{"formula": "K2TaNbO6", "sg": "P4/mmm", "xc": "DFT (LDA)", "remark": "doubtful: it includes the strain energy of another functional's geometry", "formation enthalpy [eV atom⁻¹]": -3.08}
{"formula": "Ca2AuAg intermetallic", "sg": "#225", "xc": "DFT-PBE", "formation enthalpy [eV atom⁻¹]": -0.53}
{"formula": "MnP4 (manganese phosphide)", "sg": "#139", "case": "optimized from an Immm cell", "xc": "PET-OMat-S (machine-learned potential)", "remark": "not the ground state", "formation enthalpy [eV atom⁻¹]": 0.16}
{"formula": "Re3B (rhenium boride)", "sg": "#63", "xc": "DFT-PBEsol", "remark": "doubtful: it includes the strain energy of another functional's geometry", "formation enthalpy [eV atom⁻¹]": -0.22}
{"formula": "W6PtAl", "sg": "Pm-3", "xc": "DFT-PBEsol", "formation enthalpy [eV atom⁻¹]": -0.07}
{"formula": "Na2BiSbO4", "sg": "#5", "case": "C2 chemical order, 67% hetero-pairs", "xc": "MACE-MPA-0+D3(BJ) (machine-learned potential)", "formation enthalpy [eV atom⁻¹]": -1.66}
{"formula": "cubic PbZrO3", "sg": "Pm-3m", "xc": "BLYP", "formation enthalpy [eV atom⁻¹]": -2.64}
{"formula": "AuCu3-type YIn3", "sg": "#221", "xc": "vdW-DF-cx", "formation enthalpy [eV atom⁻¹]": -0.48}
{"formula": "Mg10GaBi intermetallic", "sg": "#5", "xc": "vdW-DF-C09", "formation enthalpy [eV atom⁻¹]": -0.05}
{"formula": "NbTi2MoN4 (niobium titanium molybdenum nitride)", "sg": "#123", "xc": "DFT-PBEsol", "formation enthalpy [eV atom⁻¹]": -1.36}
{"formula": "ScPtCdAl intermetallic", "sg": "#216", "xc": "PET-OMat-S (machine-learned potential)", "formation enthalpy [eV atom⁻¹]": -0.54}
{"formula": "Au2PbP2 (gold lead phosphide)", "sg": "#63", "xc": "LAK", "remark": "doubtful: it includes the strain energy of another functional's geometry", "formation enthalpy [eV atom⁻¹]": -0.15}
{"formula": "Co2PtRh intermetallic", "sg": "#65", "xc": "DFT-PBEsol", "remark": "doubtful: it includes the strain energy of another functional's geometry", "formation enthalpy [eV atom⁻¹]": 0.02}
{"formula": "Mo3Se4Te2", "sg": "#164", "xc": "DFT-PBE", "remark": "doubtful: it includes the strain energy of another functional's geometry", "formation enthalpy [eV atom⁻¹]": -0.32}
{"formula": "PdAg4Cd2In intermetallic", "sg": "#166", "xc": "MACE-MPA-0 (machine-learned potential)", "formation enthalpy [eV atom⁻¹]": -0.08}
{"formula": "Cs2PbSnI6 (cesium lead tin iodide)", "sg": "#83", "xc": "RPBE", "formation enthalpy [eV atom⁻¹]": -1.31}